Simulation summary

Crystal, Space group, System, measured, Theory, Remark, Result
Pd2Cu2Zn3Sn, Fmmm, "wavelength: 800, thickness: 10", -, GGA-PBEsol, -, chroma C* 14; share of sunlight that a flat surface absorbs 27 %; transmittance of daylight through a film 10 nm thick 39 %; width of the hyperbolic range of photon energy 0.00 eV; contrast of the reflectance between polarisations at 800 nm 4 points
AlNa₄Ge, P4/nmm, pair: Al Ge, -, a learned potential, -, "cost of the cheapest exchange of two atoms by a learned potential, in cells that it relaxed and DFT didn't 1.47 eV; height of the lowest other order in the smallest cells, or in any if it lies clearly below the crystal, by a learned potential, in cells that it relaxed and DFT didn't 93 meV per atom"
cadmium orthosilicate (Cd₂SiO₄), Fddd, -, "bulk modulus 119.5 GPa (thenardite structure, high-pressure structure refinement)", "a learned potential, Reuss's bound at 300 K, on a structure that the potential relaxed and DFT didn't", -, Reuss bulk modulus at 300 K by a learned potential 123.5 GPa
SnPdNa, Pnma, -, -, r²SCAN, -, share of sunlight that a flat surface absorbs 34 %; plasmonic quality −ε1/ε2 at 633 nm 0.95; reflectance at 633 nm 68 %; transmittance of daylight through a film 10 nm thick 37 %
Sn₂InBr₅, I4/mcm, -, -, optB86b-vdW, -, magnetic moment 0.0 μB per atom
Ta₃O₇F, Cmmm, -, -, r²SCAN, -, electronic permittivity 5.09
tetragonal terbium phosphate, -, -, -, HSE, 4f levels left out, calculated least direct gap 8.23 eV
PaLaO₄, R3̄m, -, -, "r2SCAN, under hydrostatic pressure", -, bulk modulus under hydrostatic pressure 188 GPa
Pt₄Sr₂As₃, I4̄m2, -, -, r²SCAN, -, width of the hyperbolic range of photon energy 0.09 eV; chroma C* 7; lightness L* 71; redness a* 6; yellowness b* 4; least plasma energy over polarisations 1.65 eV
ZnCuLa₆, P4/mmm, -, -, r²SCAN, -, magnetic moment 0.0 μB per atom
HfCuNaSe₃, Cmcm, -, -, r²SCAN, -, electronic permittivity 8.97
Rh2BiAs, Pmn21, -, -, linear response in r2SCAN, -, electron-phonon coupling λ in r2SCAN 0.56